| compound | theory | remark | formation energy referenced to solid Co and gas-phase HF, PH3 and H2 [eV] |
|---|---|---|---|
| Co(PF3)3 adsorbed on Co/Si-terminated CoSi(100) | optB88-vdW//rev-vdW-DF2 | the same calculation in rev-vdW-DF2 missed its lab check; some starts fell apart, so it may be short-lived | -7.96 |